Calculated properties

r2SCAN+rVV10 run on polar o-phase (Pca21) HfO2 (101) film with 8 layers of metal ions and vacuum on both sides, c as the polar axis, uptake of 3 H2O per surface in a 36 Å² cell (remark: not checked against measurements; includes the effect of the field from its faces' net charge; it may have no barrier to the lower form; only metastable) finished: excess stress per face along the cell's 5.01 Å edge (positive if tensile) = -1.18 N/m, excess stress per face perpendicular to the cell's 5.01 Å edge (positive if tensile) = -0.41 N/m, magnitude of the shear excess stress per face along the cell's 5.01 Å edge = 0.67 N/m